Within r2SCAN, Y3Sb5O12 [I-43m, No. 217] is found to have a calculated least direct gap of 3.62 eV.